Simulation summary

Compound; Symmetry; Theory; V/N [Å³ per atom]
LaLuO3; R-3; HSE06; 16.0